Computed values

Task: estimate the HSE06 result for orthorhombic TaNb2Pt3Al6 (Cmmm) (remark: doubtful: the cell and its end members may not have kept one structure).
Answer: ΔE_mix vs. P4/mmm NbPtAl2 and P4/mmm TaPtAl2 0.721 meV atom⁻¹